Calculated properties

We ran PBE0@PBE on LaCsAsCl (R3m, No. 160) and found that its computed smallest direct gap is 3.041 eV.